Simulation summary

Formula; Symmetry; System; Method; Computed band gap [eV]; lab value
K2NiF4-type Sr₂HfO₄; -; -; SCAN; 4.22; -
Ga2AlAs3; P3m1; +2.4% biaxial strain in the (0001) plane, other dimensions held; GW (G₀W₀@PBE); 0.69; -
tetragonal NaSr₂CBr; P4mm; +0.75% [100] uniaxial strain; PBE; 0.00; -
orthorhombic Ta₂O₅; Pmmn; -; PBE; 2.30; Ta2O5 (phase not stated): band gap 4.0 eV (approximate)
InAg7S4; C2/m; -; r²SCAN+rVV10; 0.74; -
Ga4P3As; P-4m2; -1.6% biaxial strain in the (001) plane; HSE06@PBE; 1.83; GaP0.75As0.25 (alloy, F-43m): band gap 2.12 eV (300 K, indirect, single-crystal epitaxial film, optical measurement)
monoclinic MgZrTa₂O₈; P2; -; PBE; 3.91; -
cubic RePdAgIn; F-43m; pressurized to 4 GPa; SCAN; 0.00; -